Simulation summary

We ran r2SCAN on r2SCAN+rVV10 geometries on a Cl atom (in Cl3Ti; bonded to Ti) of the adsorbed product of the step TiCl4 → TiCl3* + Cl* on adsorbate-free Pt (111) facet (θ = 0.94 nm⁻²) (remark: the program warned about the relaxation's electronic state; the product may have lower forms) and found that its initial-state Bader charge of Cl (no core hole) is -0.53 e, its Bader charge of Cl with the core hole (hole charge included) is 0.05 e and its core-hole-induced increase in the adsorbate's Bader electron count (overestimates CT) is 0.65.
We ran HSE06 on r2SCAN geometries on an In atom (bonded to 5 O; 2.53 Å from the defect) at an O vacancy (charge +2; the missing O was bonded to 2 Ga and 1 Zn; nearest metals Zn at 2.2 Å, In at 2.5 Å, Ga at 2.7 Å, Ga at 3.0 Å and Zn at 3.2 Å) in amorphous In-Ga-Zn oxide (In:Ga:Zn = 2:3:1) (remark: such values missed their lab check, which had only other elements; a learned potential made the glass; the sign means little, as η is near 1) and found that its indium-115 quadrupolar coupling C_Q is -276 MHz.
We ran DD-RSH-CAM on interstitial Pt in ordered In0.25Al0.75P [P-43m, cubic] (chemically ordered alloy) (remark: a lower state may be missing; a charge may not be stable; this method missed its lab check) and found that its maximum stable charge state, q_max is 2 e.
We ran hybrid DFT (HSE06) on a missing Zn atom paired with a F substitutional on O in wurtzite ZnO [P63mc, hexagonal] (spin magnetic moments of 2 and 1 μB in charge states +1 and 0, respectively) and found that its offset ΔQ of the potential energy curve minima for charge states +1 and 0 is 2.56 amu^½ Å and its peak atomic displacement for the +1/0 charge-state pair is 0.16 Å.
We ran LAK with a full core hole on r2SCAN geometries on an O atom (neighbours Ga at 1.79 Å (which has 4 O), Zn at 1.90 Å (4 O), In at 2.15 Å (6 O)) in amorphous InGaZnO4 (cooled at 3 K/ps) (defect-free, quenched sample 5, 1 eV broadening, energy scale calibrated to ZnO's measured peak) (remark: not checked against measurements; a learned potential made the glass) and found that its peak absorption cross section at the oxygen K edge (1st peak out of 2) is 1.16 Mb and its oxygen K-edge photoabsorption cross section at peak 2 of 2 is 0.92 Mb.
When zinc-blende SiC (3C, F-43m) with 3.12% Se substitution on the C sublattice (1.5×10²¹ dopants/cm³) (periodic dopants in charge state q = 0, undoped lattice parameters from r2SCAN, w/o SOC) is calculated with DFT (r2SCAN) (remark: the same calculation in HSE06 missed its lab check; the Fermi level is uncertain), the Fermi level position above the VBM is 2.349 eV.
When the band of the bend of GeH bonded to three Ge (10 modes per cell) at the reacting site before the step Ge-H* + MoO2Cl2 → Ge-MoO2Cl* + HCl on H–Ge(111) (one Ge–H bond per surface Ge) (supercell cross-section 1.2 nm²) is calculated with r2SCAN+rVV10 (remark: not checked against measurements), the integrated IR absorption intensity per cell, polarised along the surface normal is 0.0 km/mol.
We ran r2SCAN+rVV10 on a Cl atom (bonded to Al of the surface) of the adsorbed product of the step SiCl4 → SiCl3* + Cl* on bare Al(111) (coverage 0.91 per nm²) (remark: the product may have lower forms) and found that its distance from adsorbate Cl to the bonded surface Al atom is 2.18 Å and its perpendicular height above the outermost heavy atom of the adsorbate-free substrate is 2.5 Å.
We ran rev-vdW-DF2 on the band of the rock of CH3 bonded to Pt (the lower in wavenumber of 2 such; one mode per cell) at the reacting site after the step Pt(MeCp)Me3 → Pt(MeCp)Me2* + Me* on bare (110)-oriented Mo (supercell cross-section 1.1 nm²) (remark: not checked against measurements; other bonds also changed, which the equation doesn't show; the product may have lower forms) and found that its integrated IR absorption intensity per cell, polarised along the surface normal is 0.5 km/mol.
When In-N bond breaking by HF(aq) plus H3O⁺(aq) in InN modeled as an InF2(H2O)-NHIn(OH)2(H2O) cluster (1 M pre-complexed etchant, +3 explicit H2O, new metal-ligand bond forms first) is calculated with ωB97M-V/SMD//B3LYP-D4 (remark: this method missed its lab check; the metal has fewer neighbors than in many solids, so may react far more easily than its film; the metal may hold too few waters; ωB97M-V's barriers on metals are below measured ones; forms with a further bridge, which can be much lower, were left out), the in vacuo electronic energy contribution to the free energy of activation at 25 °C is 164.0 kJ/mol, the continuum solvation component of the Gibbs free energy barrier at 25 °C is -84.0 kJ/mol, the zero-point energy contribution to the Gibbs free energy of activation at 25 °C is -0.6 kJ/mol, the thermal enthalpy contribution to ΔG‡ at 25 °C is -4.7 kJ/mol and the -TΔS term in the Gibbs free energy barrier at 25 °C is 9.6 kJ/mol.
When the reaction Si-C + H2S → Si-SH + H-C of one molecule with one Si-C bond in H-containing amorphous SiOCN (11 at.% H, simulated as Si40O40N18C10H14) (single reactive Si–C bond (2.03 Å, chosen for low TS energy), attacked Si coordinated to 1 O, 1 N and 2 C, leaving C coordinated to 4 Si, making 99°, 115° and 116° with the bond) is calculated with transition-state theory on r2SCAN+rVV10 (remark: not checked against measurements; the glass is a bond-switching model; the highest of 2 saddles; no tunnelling or back reaction), the pre-exponential factor including the ZPE term at 25 °C (log10 of the value in s⁻¹) is 12.9, the log₁₀ of the elementary-step rate constant in s⁻¹ once the molecule has reached the bond, at 400 °C is -2.4, the log10 per-bond rate (s⁻¹, equilibrated with 1 bar of gas, 400 °C) is -5.3, the pre-exponential factor including the ZPE term at 400 °C (log10 of the value in s⁻¹) is 12.2, the log₁₀ of the elementary-step rate constant in s⁻¹ once the molecule has reached the bond, at 900 °C is 3.6 and the log10 per-bond rate (s⁻¹, equilibrated with 1 bar of gas, 900 °C) is -0.6.
When the band of the skeletal bend at C bonded to O, two Ru and W (mixed with the skeletal bend at Ru bonded to C, O and 9 Ru; the 3rd highest in wavenumber of 3 such; one mode per cell) at the reacting site after the step W(CO)6 → W(CO)5* + CO* on bare (0001)-oriented Ru (supercell cross-section 1.0 nm²) is calculated with r2SCAN+rVV10 (remark: not checked against measurements; the product may have lower forms), the integrated IR absorption intensity per cell, polarised along the surface normal is 2.2 km/mol.